Computed values

With r²SCAN, we obtain for Li6GeS in I41/amd a net magnetization of 0.00 μB/atom.
Calculations on Na3Mn2S4 in C2 with r²SCAN yield a net magnetization of 0.00 μB/atom.
With r²SCAN, we obtain for Li3BN2 in I41/amd a net magnetization of 0.00 μB/atom.
With HSE06, we obtain for CaIn2S4 in P-3m1 a net magnetization of 0.00 μB/atom.
Calculations on RbUF4 in P21/m with r²SCAN yield a net magnetization of 0.00 μB/atom.
With r²SCAN, we obtain for Rh4B in Cmcm a net magnetization of 0.00 μB/atom.
Calculations on TlPF6 in R-3m with r2SCAN0 yield a net magnetization of 0.00 μB/atom.
Calculations on double perovskite Ba2ScTaO6 in Fm-3m with PBEsol yield a net magnetization of 0.00 μB/atom.